DFT results

crystal, case, method, remark, shortest adsorbate–surface N–Ti distance [Å], largest change in d(N–N) from the free to the adsorbed molecule [Å], largest adsorption-induced change in N-H bond length [Å]
"N2H4 on O-capped TiN(111), one full O layer on the next layer's N sites", "molecular adsorbate, areal density 1.08 nm⁻²", r²SCAN+rVV10, an idealized termination, 2.19, 0.009, 0.007